an ordinary As-As bond with an additional chlorine atom close to the interface between an Al$_2$O$_3$ overlayer and As-terminated In$_{0.5}$Ga$_{0.5}$As(001) (1.2 Å into the In$_{0.5}$Ga$_{0.5}$As from its upper (001) interface with Al$_2$O$_3$, arsenic-terminated (interface 1)) was studied in hybrid DFT (HSE06) (remark: one site in one model; the passivant doesn't stay bonded at the defect; includes a wider rearrangement of the stack; this method missed its lab check), where its E$_t$ − E$_v$ (0/-1), In$_{0.5}$Ga$_{0.5}$As equals 0.12 eV.
Within DFT (r2SCAN), V_As near the interface of coherently strained In$_{0.5}$Ga$_{0.5}$As on InP(001) (at a depth of 9.6 Å in the In$_{0.5}$Ga$_{0.5}$As from interface 2, with 2 Ga + 2 In as nearest neighbors) (remark: one site in one model; one charge is only metastable; the defect moves or rebonds away from this site; not converged with the cell's size; the same calculation in HSE06 missed its lab check) is found to have an E$_t$ − E$_v$ (-1/-3), In$_{0.5}$Ga$_{0.5}$As of 0.79 eV and an E$_t$ − E$_v$ (-2/-3), In$_{0.5}$Ga$_{0.5}$As of 0.73 eV.